Simulation summary

formula	symmetry	case	functional	remark	result	experiment
Bi$_4$Ag$_2$Ba$_3$	C2/m, #12	-	PBEsol	without LO-TO splitting	top zone-centre optical mode 144 cm⁻¹	-
WSeTe	P6$_3$mc, #186	-	rev-vdW-DF2	-	average volume per atom 22.9 Å^3/atom	-
Cu$_7$W$_6$	R$\bar{3}$m, #166	+2% [1$\bar{1}$00] uniaxial strain	SevenNet-0 (machine-learned potential)	-	E$_{strained}$ − E$_{unstrained}$ 1.648 meV per atom; σ (uniaxial, tension positive) 2.906 GPa	-
CuNi$_2$Sc$_3$	P$\bar{3}$m1, #164	biaxial ε$_∥$ = -0.8%, (0001) plane	HSE06	-	theoretical E$_g$ 0.00 eV	-
AlCoRuV	P4mm, #99	using the VRuCoGa cell parameters	HSE06	-	magnetic moment per atom 0.29 μ_B/atom	-
ZrSeTe	Cm, #8	-	rev-vdW-DF2	-	near-Fermi-level density of states (DOS, window half-width ≈ 0.4 eV) 0.246 states/eV per atom; energy relative to the ordered P21/m structure -4.946 meV per atom	-
Al$_2$AgLiSe$_4$	I$\bar{4}$, #82	using the LiAgGa$_2$Se$_4$ cell parameters	r2SCAN	-	theoretical E$_g$^dir 2.668 eV	-
Mn2CoInN	P4/mmm	-2% biaxial strain in the (001) plane	HSE06	-	largest atomic spin magnetic moment 3.309 Bohr magnetons	-
Ir$_2$Ta$_3$Zr$_3$	Pmm2, #25	-	PET-MAD-S 1.6 (machine-learned potential)	-	minimum optical phonon frequency ω$_{min}$ at the Γ point (imaginary modes negative) 75.12 cm⁻¹	-
wurtzite mercury(II) telluride	-	using the CdTe cell parameters	PBEsol	-	B$_0$ 44 GPa	unstrained HgTe (zincblende, F-43m): bulk modulus 43 GPa
RuMo4Ni	P3m1	at 5 GPa	SOGGA	-	average volume per atom 14.0 Å^3/atom	-
Ni8Zn	I4/mmm	+1% uniaxial strain along [110]	PBEsol+DMFT	-	theoretical E$_g$ 0.00 eV	-
Zr$_3$Sr$_4$O$_{10}$	I4/mmm, #139	-	r2SCAN	-	unit-cell edge length a 4.145 angstrom; cell parameter along the c axis 29.27 angstrom; volumetric mass density 5.177 g/cm^3; average nearest-neighbor distance 2.211 angstrom	-
VMnInF$_6$	P312, #149	-	WC	-	theoretical E$_g$ 0.00 eV	-
BaSe$_2$Te	P$\bar{4}$2$_1$m, #113	-	TASK	-	average electron effective mass 0.68 m_0	-
Al$_3$Au$_2$PtZr$_2$Hf	Amm2, #38	biaxial ε$_∥$ = -1.5%, (001) plane	SevenNet-0 (machine-learned potential)	-	average volume per atom 18.5 Å^3/atom	-